We ran r²SCAN on Tl$_3$Lu (Pm-3m) and found that its ΔE$_f$ is -0.17 eV/atom.